Compound; Space group; Case; Method; Mean-field TC from exchange constants fitted to the energies of magnetic configurations [K]
monoclinic V₂F₅; C2/c; -; r2SCAN+U fit to orders, mean field; 106
monoclinic SrCrF₆; C2/m; -; r2SCAN+U fit to orders, mean field; 8
triclinic Mn₃F₈; P1̄; -; r2SCAN+U fit to orders, mean field; 189
PdPtF6; R-3; transition: Curie; r2SCAN fit to orders, mean field; 60